Computed values

* CuPt-ordered Ga2AsP [R3m]: DD-r²SCANH with spin-orbit coupling DD-r²SCANH Eg(min. direct) − Eg(fundamental) 0.00 eV
* Ni6 V1 W1 [Pmm2], (100) slab: r²SCAN E_surf 2.55 J/m²